First-principles data

α-aluminum oxide (No. 167), hafnium on the aluminum site (Hf$_\text{Al}$), in the q = -1 charge state
functional: r2SCAN meta-GGA
on-site force constant of Hf (softest direction): 29.4 eV/Å²
on-site force constant of Hf (intermediate direction): 35.4 eV/Å²
on-site force constant of Hf (stiffest direction): 35.4 eV/Å²